Within DFT-PBE, LaCeBr6 (P-6) (+1% [11-20] uniaxial strain) is found to have a magnetization M of 0.1 μ_B/atom.

Within DFT (LDA), NiMn (P4/mmm) (fixed PtMn cell) is found to have a magnetization M of 0.0 μ_B/atom.

A two-dimensional crystal of cerium tritelluride (CeTe3) (biaxial strain ε∥ = -2%) was studied in DFT (LDA) (remark: doubtful), where its magnetization M equals 0.2 μ_B/atom.

SrMn2As2 (P-3m1) (+2% biaxial strain parallel to (0001), zero out-of-plane strain) was studied in DFT (LDA) (remark: not the ground state), where its magnetization M equals 0.9 μ_B/atom.

Ti4Al3Ru (Im-3m) was studied in DFT-PBEsol, where its magnetization M equals 0.2 μ_B/atom.

Ti2NbVSe8 (Pmmm) was studied in DFT (LDA), where its magnetization M equals 0.1 μ_B/atom.

BaMnCoAs2 (I-4m2) was studied in DFT-r2SCAN, where its magnetization M equals 1.0 μ_B/atom.

CoSbO3 (P4mm) (+1.6% biaxial strain in the (001) plane, other dimensions held) was studied in rev-vdW-DF2, where its magnetization M equals 0.0 μ_B/atom.